First-principles data

DFT-LDA gives a neutral V_Mo center in 2H-MoS₂ (24-atom simulation cell, +1% equibiaxial strain parallel to (0001)) (remark: doubtful: the moment doesn't fit the electron count, so bands are partly filled on this k-mesh) a total spin moment per cell of 1.792 Bohr magnetons and a highest spin moment of any atom of 0.247 Bohr magnetons. DFT (PBEsol) gives N substituting for O (site 3 of 5) in Sc2GeSiO7 in Cm (7.14% N) a total spin moment per cell of 1 Bohr magnetons and a highest spin moment of any atom of 0.492 Bohr magnetons. DFT (PBEsol) gives a N_O center (next to 1 Hf and 1 Sn) in HfSnO₄ in Pmma (12.5% N substitution) a total spin moment per cell of 1 Bohr magnetons and a highest spin moment of any atom of 0.642 Bohr magnetons. HSE06+D3(BJ) gives a Ge_P center in Na3As-type Li₃P (biaxial ε_∥ = +2% on (0001), 5.56% Ge) (remark: doubtful) a total spin moment per cell of 1 Bohr magnetons. DFT (PBEsol) gives a Sb_Si center (site 2 of 6) in SiGe in P3m1 (1 out of 18) (remark: doubtful) a total spin moment per cell of 0.222 Bohr magnetons and a highest spin moment of any atom of 0.003 Bohr magnetons. HSE06 hybrid DFT gives an O_N center in willemite-II Si₃N₄ (1 out of 16) (remark: doubtful) a total spin moment per cell of 0.000 Bohr magnetons and a highest spin moment of any atom of 0.000 Bohr magnetons. optB88-vdW predicts that a N_O center (site 4 of 5) in La₂Si₂O₇ in P2₁/m (1 out of 28) has a total spin moment per cell of 1 Bohr magnetons and a highest spin moment of any atom of 0.860 Bohr magnetons. DFT (PBEsol) gives a P_S center (next to 3 Cd and 1 Hg) in Cd₂HgS₂Te in P3m1 (1 out of 8) (remark: doubtful: the moment doesn't fit the electron count, so bands are partly filled on this k-mesh) a total spin moment per cell of 0.554 Bohr magnetons and a highest spin moment of any atom of 0.070 Bohr magnetons. DFT (PBE) gives a neutral N vacancy (site 5 of 6) in YSc3In2N6 in Pmm2 (24-atom cell) (remark: doubtful) a total spin moment per cell of 0.341 Bohr magnetons and a highest spin moment of any atom of 0.035 Bohr magnetons. DFT (PBEsol) gives In substituting for Si in 2H-SiC in P63mc (1 in 18) (remark: doubtful) a total spin moment per cell of 0.227 Bohr magnetons and a highest spin moment of any atom of 0.019 Bohr magnetons. DFT (PBE) gives a Ca_Y center in YNbO₄ in P2/c (1 out of 4) (remark: doubtful) a total spin moment per cell of 0.000 Bohr magnetons and a highest spin moment of any atom of 0.000 Bohr magnetons. r2SCAN+D3(BJ)-ATM gives a neutral Sc vacancy in In2ScAlO6 in P-6m2 (40-atom cell) a total spin moment per cell of 3 Bohr magnetons and a highest spin moment of any atom of 0.676 Bohr magnetons. DFT (PBEsol) gives a Sb_Zr center in Zr₂GeSiO₈ in P-4m2 (1 out of 4) a total spin moment per cell of 1 Bohr magnetons and a highest spin moment of any atom of 0.214 Bohr magnetons. DFT-LDA predicts that an As_Se center (site 3 of 3) in W₃MoSe₆Te₂ in Pmm2 (1 out of 12) (remark: doubtful) has a total spin moment per cell of 0.000 Bohr magnetons and a highest spin moment of any atom of 0.000 Bohr magnetons. DFT (PBEsol) gives a neutral V_Mn center in cubic perovskite BaMnO₃ (supercell size: 40 atoms) (remark: doubtful: the moment doesn't fit the electron count, so bands are partly filled on this k-mesh) a total spin moment per cell of 1.661 Bohr magnetons and a highest spin moment of any atom of 2.247 Bohr magnetons. r2SCAN meta-GGA predicts that a Hf_Ta center in Al₂TaNbO₈ in Pnc2 (1 out of 4) (remark: doubtful) has a total spin moment per cell of 0.338 Bohr magnetons and a highest spin moment of any atom of 0.070 Bohr magnetons.